DFT results

With r²SCAN, we obtain for an In atom (bonded to 6 O; 2.67 Å from the defect) at an O vacancy holding two H (charge 0; as two H on metals; the missing O was bonded to 2 In, 1 Ga and 1 Zn; nearest metals Ga at 1.8 Å, In at 2.2 Å, In at 2.3 Å, Zn at 2.3 Å and In at 3.6 Å) in amorphous InGaZnO4 quenched at 270 K/ps (remark: such values missed their lab check, which had only other elements; a learned potential made the glass) a ¹¹⁵In C_Q of -375 MHz and a quadrupole asymmetry parameter η of 0.64.